| Compound | Symmetry | Functional | Remark | Result |
|---|---|---|---|---|
| LaAg₆Si₂ | P4/mmm | HSE06 | without LO-TO splitting | highest-frequency Γ mode without LO–TO splitting 406 cm⁻¹ |
| HfIrIn₅ | P4/mmm | r2SCAN+rVV10 | - | E_form -0.22 eV atom⁻¹ |